Computed values

At the r²SCAN+U+rVV10 level, Sr2MnO3Br (P4/nmm) shows a bare plasma frequency ω$_{pl}$ of 1.05 eV, an RMS Fermi velocity of 2.23 ×10⁵ m/s, a bulk resistivity × electron mean free path of 123 ×10⁻¹⁶ Ω m², a lowest Drude plasma frequency of 0.21 eV, a maximum plasma energy ħω_p of 1.28 eV and a ρλ product along the best axis of 85.0 ×10⁻¹⁶ Ω m². According to r²SCAN+U, Ni3B7O13Cl (F-43c) has a distance to the convex hull of 13 meV atom⁻¹ and a density of 3.82 g/cm^3. At the r2SCAN level, La$_{2}$Au$_{3}$ZnGe$_{4}$ (P$\bar{4}$m2) shows an interband ε$_{2}$ at 0.5 eV of 78, an interband ε$_{2}$ at 0.75 eV of 44, an interband ε$_{2}$ at 1 eV of 25, an interband ε$_{2}$ at 1.25 eV of 21, an interband ε$_{2}$ at 1.5 eV of 20 and an interband ε$_{2}$ at 2 eV of 23. According to r²SCAN+rVV10, BaICl (Pnma) has a Ba 5p orbital occupancy per atom of 6.0, a centre of gravity of the occupied Ba 5p states with respect to the top of the valence band of -11.68 eV, an I 5p orbital occupancy per atom of 5.7, a centre of gravity of the occupied I 5p states with respect to the top of the valence band of -1.01 eV, a Cl 3p orbital occupancy per atom of 5.8 and a centre of gravity of the occupied Cl 3p states with respect to the top of the valence band of -2.19 eV.